DFT results

[r2SCAN] trigonal Ba1 S3 Sc2 (P3̄m1, #164): volume-normalised absorption cross-section of a small spherical particle in water over 400–700 nm = 25 μm²/μm³, volume-normalised absorption cross-section of a small spherical particle in water over 700–1350 nm = 25 μm²/μm³
[r2SCAN] monoclinic C2 Pa2 S1 (C2/c, #15): C44 = 63.4 GPa, C55 = 81.8 GPa, C66 = 99.9 GPa, C15 = -6.1 GPa, C25 = -24.9 GPa, C35 = 37.7 GPa
[r2SCAN] orthorhombic Cu3 Pt2 Y1 (Imm2, #44): Vzz at the Y nucleus = 2.33 ×10²¹ V/m², EFG asymmetry parameter η at the Y site = 0.91
[r2SCAN] orthorhombic Co5 Ni6 Pd1 (Cmmm, #65): spontaneous magnetization = 1.25 T, spin polarization P at the Fermi energy = -61 %
[r2SCAN] orthorhombic K1 O4 Sr1 V1 (P2₁2₁2₁, #19): r2SCAN band gap without spin-orbit coupling = 4.27 eV
[r2SCAN] trigonal Al1 Mn8 Zr3 (P3m1, #156): bulk modulus B0 = 77 GPa
[r2SCAN] orthorhombic Fe1 La4 Sn1 (Immm, #71): Sn 5s electron count per atom (filled states) = 1.4, normalized first moment of the occupied Sn 5s projected density of states about EF = -7.13 eV, Sn 5p electron count per atom (filled states) = 2.9, normalized first moment of the occupied Sn 5p projected density of states about EF = -1.88 eV
[r2SCAN+rVV10] monoclinic As3 Ba8 P2 (P2/m, #10): shear modulus G = 8.6 GPa, E = 22.8 GPa, Poisson's ratio ν = 0.32, theoretical density = 4.29 g/cc, bulk modulus = 20.6 GPa, universal elastic anisotropy index = 3.0
[r2SCAN] ZrPdSb2 (P4/nmm) (remark: metallic, and in good metals electrons carry most of the heat): bulk/shear modulus ratio = 2.68, vl = 4.29 km s⁻¹, shear sound velocity = 2.14 km s⁻¹, average sound velocity = 2.40 km s⁻¹, Debye temperature = 258 K, minimum lattice thermal conductivity = 0.62 W/(m·K)
[r2SCAN] monoclinic Pd1 Si3 Y3 (C2/m, #12): enthalpy of formation = -0.96 eV atom⁻¹
[r2SCAN] orthorhombic Pt3 Ru2 V3 (Immm, #71): total magnetic moment per atom = 0.00 μB/atom
[r2SCAN] cubic Gd1 O6 Ra2 Sb1 (Fm3̄m, #225): highest nuclear quadrupole resonance frequency of oxygen = 1.33 MHz